Computed values

| Compound | Symmetry | System | Theory | Electron affinity [eV] |
|---|---|---|---|---|
| KGeF$_2$Cl (010) | P2$_1$/m, No. 11 | 11.7 Å film | vdW-DF2 | 2.73 |
| double perovskite Ca$_2$NiWO$_6$ (010) | - | 8.3 Å film | r2SCAN+rVV10 | 4.04 |
| TeSe2 | - | sheet | SCAN+rVV10 | 5.24 |
| CdHg$_2$S$_3$ (100) | Imm2, No. 44 | 8.3 Å film | GGA-PBEsol | 4.72 |
| Cd$_2$HgSeTe$_2$ (010) | Cmc2$_1$, No. 36 | 3.9 Å film | HSE12 | 3.46 |
| Zr$_3$S$_3$Se$_2$Te | Cm, No. 8 | ultrathin sheet, 1 layer | HSE06+D3 | 4.91 |
| M-type yttrium tantalate (110) | - | 9.5 Å film | HSE | 1.04 |
| AgGaP2S6 | C2 | sheet, 2 layers | N12-SX | 4.05 |